Calculated properties

1. Zr in place of Ti at the interface of Ti5Si3(10-11) on Si(001), 1.69×10¹⁴ per cm²: r2SCAN (remark: the contact is strongly strained; an idealized interface; this method failed its lab check) segregation energy E_seg from the Ti5Si3 interior -0.31 eV
2. La in place of Ti at the interface of C54-TiSi2(111) on Si(001), 0.56×10¹⁴ per cm²: r2SCAN (remark: an idealized interface; this method failed its lab check) interface segregation energy relative to bulk C54-TiSi2 -4.09 eV, change in n-type Schottky barrier height (doped − undoped) -0.04 eV
3. Al in place of Si at the interface of TiN(001) on Si(001), 1.35×10¹⁴ per cm²: HSE06 (remark: an idealized interface; the same calculation in r2SCAN failed its lab check) energy of segregation from the silicon interior to the interface -1.91 eV
4. Ru-for-Ni substitution at the NiGe/Ge interface, NiGe(001) ∥ Ge(001), areal density 1.03 × 10¹⁴ cm⁻²: r2SCAN (remark: the contact is strongly strained; an idealized interface; this method failed its lab check) segregation energy E_seg from the NiGe interior -0.27 eV
5. P substituting for Si at the C54-TiSi2(111)/Si(001) interface, areal density 0.56 × 10¹⁴ cm⁻²: r2SCAN (remark: the reference site may not be converged; an idealized interface; this method failed its lab check) energy of segregation from the silicon interior to the interface -1.02 eV, interface segregation energy relative to bulk C54-TiSi2 -0.29 eV
6. substitutional Mo on the Ni site at the NiSi2(111)/Si(111) interface, type B orientation, areal density 1.95 × 10¹⁴ cm⁻²: r2SCAN (remark: another sort of site lies lower; a nearly equal site gives another shift; a lone dopant may differ; an idealized interface; this method failed its lab check) segregation energy E_seg from the NiSi2 interior 0.54 eV, change in n-type Schottky barrier height (doped − undoped) -0.49 eV
7. P substituting for Ge or Si at the Si0.5Ge0.5/Si(001) heterointerface, areal density 0.84 × 10¹⁴ cm⁻²: r2SCAN (remark: the alloy is an ordered stand-in) energy of segregation from the silicon interior to the interface 0.00 eV, segregation energy E_seg from the Si0.5Ge0.5 interior -0.09 eV
8. Ge in place of Si at the interface of C54-TiSi2(111) on Si(001), 1.12×10¹⁴ per cm²: r2SCAN (remark: an idealized interface; this method failed its lab check) energy of segregation from the silicon interior to the interface -0.02 eV, interface segregation energy relative to bulk C54-TiSi2 -0.32 eV, ΔE(Si → C54-TiSi2) for the dopant, bulk to bulk 0.29 eV, change in n-type Schottky barrier height (doped − undoped) -0.01 eV
9. Si/Si0.75Ge0.25(001) heterostructure with Al replacing an interfacial Ge or Si atom, areal density 1.66 × 10¹⁴ cm⁻²: HSE06 (remark: the alloy is an ordered stand-in) segregation energy E_seg from the Si0.75Ge0.25 interior 0.00 eV, energy of segregation from the silicon interior to the interface -0.18 eV, partitioning energy (bulk Si minus bulk Si0.75Ge0.25) 0.17 eV
10. Te impurity on a mixed (Ge,Si) site at the interface between NiSi0.5Ge0.5(010) and Si0.5Ge0.5(001), areal density 0.81 × 10¹⁴ cm⁻²: r2SCAN (remark: a nearly equal site gives another shift; an idealized interface; this method failed its lab check) segregation energy E_seg from the Si0.5Ge0.5 interior -1.55 eV, segregation energy E_seg from the NiSi0.5Ge0.5 interior -0.79 eV, change in n-type Schottky barrier height (doped − undoped) -0.18 eV
11. Al impurity on a mixed (Ge,Si) site at the interface between PtSi(110) and Si0.5Ge0.5(111), areal density 1.25 × 10¹⁴ cm⁻²: HSE06 (remark: an idealized interface; the same calculation in r2SCAN failed its lab check) segregation energy E_seg from the Si0.5Ge0.5 interior -1.84 eV, segregation energy E_seg from the PtSi interior 0.05 eV, partition energy in PtSi relative to Si0.5Ge0.5 -1.89 eV
12. GaP/Si(001) heterojunction with B replacing an interfacial Si atom, areal density 1.69 × 10¹⁴ cm⁻²: HSE06 energy of segregation from the silicon interior to the interface -0.26 eV
13. untwinned (type-A) NiSi2(111)/Si(111) heterointerface with As atoms occupying Si sites, areal density 0.49 × 10¹⁴ cm⁻²: r2SCAN (remark: an idealized interface; this method failed its lab check) energy of segregation from the silicon interior to the interface -0.47 eV, segregation energy E_seg from the NiSi2 interior -0.99 eV
14. Te in place of Si at the interface of C49-TiSi2(021) on Si(110), 1.19×10¹⁴ per cm²: r2SCAN (remark: the contact is strongly strained; the reference site may not be converged; an idealized interface; this method failed its lab check) energy of segregation from the silicon interior to the interface -2.46 eV, impurity segregation energy at the interface with respect to the C49-TiSi2 bulk -2.00 eV, impurity energy difference between bulk C49-TiSi2 and bulk Si, E(C49-TiSi2) − E(Si) -0.45 eV
15. interstitial Cu atom at the GaAs-on-Ge(110) interface, areal density 1.46 × 10¹⁴ cm⁻²: r2SCAN (remark: another sort of site lies lower) energy of segregation from the germanium interior to the interface -0.02 eV, segregation energy E_seg from the GaAs interior -0.22 eV, ΔE for impurity transfer (bulk Ge → bulk GaAs) 0.20 eV
16. interstitial H atom at the Si0.75Ge0.25-on-Si(001) interface, areal density 1.69 × 10¹⁴ cm⁻²: r2SCAN (remark: the alloy is an ordered stand-in) energy of segregation from the silicon interior to the interface -0.02 eV, segregation energy E_seg from the Si0.75Ge0.25 interior -0.03 eV, ΔE for impurity transfer (bulk Si → bulk Si0.75Ge0.25) 0.01 eV
17. substitutional B on Ge or Si sites at the Ge/Si(111) interface, areal density 1.95 × 10¹⁴ cm⁻²: r2SCAN energy of segregation from the silicon interior to the interface -0.48 eV, energy of segregation from the germanium interior to the interface 0.11 eV, impurity energy in bulk germanium relative to bulk silicon -0.59 eV
18. O as an interstitial at the interface of C54-TiSi2(010) on Si(001), 1.35×10¹⁴ per cm²: r2SCAN (remark: the contact is strongly strained; an idealized interface; this method failed its lab check) energy of segregation from the silicon interior to the interface -0.70 eV, interface segregation energy relative to bulk C54-TiSi2 -1.93 eV, ΔE(Si → C54-TiSi2) for the dopant, bulk to bulk 1.23 eV
19. fluorine interstitial at the TiSi(001)/Si(111) interface, areal density 1.95 × 10¹⁴ cm⁻²: r2SCAN (remark: another sort of site lies lower; the contact is strongly strained; an idealized interface; this method failed its lab check) energy of segregation from the silicon interior to the interface -0.93 eV, segregation energy E_seg from the TiSi interior -1.16 eV, ΔE for impurity transfer (bulk Si → bulk TiSi) 0.23 eV
20. Bi substituting for Si at the C54-TiSi2(111)/Si(001) interface, areal density 0.56 × 10¹⁴ cm⁻²: r2SCAN (remark: an idealized interface; this method failed its lab check) energy of segregation from the silicon interior to the interface -0.99 eV, interface segregation energy relative to bulk C54-TiSi2 -1.76 eV, change in n-type Schottky barrier height (doped − undoped) -0.01 eV
21. As impurity on a mixed (Ge,Si) site at the interface between Ti5Si3(0001) and Si0.5Ge0.5(111), areal density 1.88 × 10¹⁴ cm⁻²: HSE06 (remark: another sort of site lies lower; the contact is strongly strained; the reference site may not be converged; an idealized interface; the same calculation in r2SCAN failed its lab check) segregation energy E_seg from the Si0.5Ge0.5 interior -1.45 eV, segregation energy E_seg from the Ti5Si3 interior -0.25 eV, partition energy in Ti5Si3 relative to Si0.5Ge0.5 -1.21 eV
22. B_Si at the IrSi(001)/Si(111) interface, areal density 1.3 × 10¹⁴ cm⁻²: HSE06 (remark: another sort of site lies lower; the contact is strongly strained; an idealized interface; the same calculation in r2SCAN failed its lab check) energy of segregation from the silicon interior to the interface -0.60 eV, segregation energy E_seg from the IrSi interior -1.50 eV, ΔE for impurity transfer (bulk Si → bulk IrSi) 0.90 eV
23. Fe interstitial at the 4H-SiC(0001)/SiO2 interface, areal density 1.74 × 10¹⁴ cm⁻²: r2SCAN (remark: an idealized interface; this method failed its lab check) energy change on moving the dopant from bulk 4H-SiC to the interface -2.28 eV
24. Bi impurity on a mixed (Ge,Si) site at the interface between PtSi(110) and Si0.5Ge0.5(111), areal density 0.63 × 10¹⁴ cm⁻²: r2SCAN (remark: the reference site may not be converged; an idealized interface; this method failed its lab check) segregation energy E_seg from the Si0.5Ge0.5 interior -0.89 eV, segregation energy E_seg from the PtSi interior -2.11 eV